CsO3Cl (R3m), -1.5% biaxial strain in the (11-20) plane by PBE (remark: without LO-TO splitting) -> highest Γ-point phonon frequency 879 cm-1
monoclinic TaNbO5 (No. 6), uniaxial strain ε = -2.25% along [100] by PBE0 -> theoretical VBM–CBM gap 3.76 eV
monoclinic ordered MgS0.25Se0.25Te0.5 (No. 6), under 0.5 GPa pressure by PBE -> V/N 29.0 Å3/atom
trigonal ordered Al0.5In0.5As (No. 164), under 3 GPa pressure by GFN1-xTB (tight binding) -> V/N 20.4 Å3/atom
tetragonal Hg2B (No. 136) by SCAN -> N(E) within ~0.2 eV of EF 0.331 states/eV per atom
orthorhombic Ta2O5 (tantala) (No. 55) by WC (remark: doubtful: it includes the strain energy of another functional's geometry) -> heat of formation -2.76 eV/atom; vs observed: Ta2O5 (phase not stated): formation enthalpy -2050 kJ/mol (293 K)
Mo2Pt4NiSi5 (Pm), +1% uniaxial strain along [001] by r2SCAN -> lattice parameter along the a axis 5.481 Å, b-axis lattice constant 3.400 Å, c-axis lattice parameter 9.471 Å, mass per unit volume 11.03 g/cm3, average nearest-neighbor distance 2.424 Å, shortest Mo–neighbor distance in the first coordination shell 2.473 Å
SnSSe, isolated sheet by PBE -> harmonic mean of the directional hole effective masses 0.379 m_0
M'-yttrium tantalate, relaxed from the Pc structure by PBE (remark: doubtful: it includes the strain energy of another functional's geometry) -> ΔE (vs. P2/c phase) -0.01 meV per atom
CsCl-type IrGa, at the lattice parameters of IrAl by PBE -> average nearest-neighbor distance 2.612 Å, average distance from the Ga site to its 8 nearest neighbors 2.612 Å
In2Ga2AlSb5 (R3m) by PBEsol -> mass per unit volume 5.353 g/cm3, average nearest-neighbor distance 2.687 Å, lattice parameter along the a axis 4.455 Å, c-axis lattice parameter 54.41 Å, average distance from the Sb site to its 4 nearest neighbors 2.727 Å
hexagonal ordered InGa0.5Al0.5O3 (No. 187) by PBE (remark: without LO-TO splitting) -> highest Γ-point phonon frequency 694 cm-1
cubic perovskite CsCdF3 (Pm-3m), -2.4% biaxial strain in the (001) plane by PW91 (remark: doubtful) -> harmonic mean of the directional hole effective masses 0.916 m_0
monoclinic RbAlPBr (No. 9), +1.5% biaxial strain in (100), no Poisson relaxation by PBEsol -> E_strained − E_unstrained 1.426 meV per atom, average in-plane normal stress (+ tensile, − compressive) 0.541 GPa
Zn2SSe (P3m1), +3% biaxial strain in the (0001) plane by PBEsol -> strain along the (0001) plane normal -1.848 %
B1 cesium bromide by PET-MAD-S 1.6 (machine-learned potential) -> heat of formation -2.13 eV/atom; vs observed: CsBr (CsCl type, Pm-3m): formation enthalpy -94.3 kcal/mol, or -2.04 eV/atom (298 K)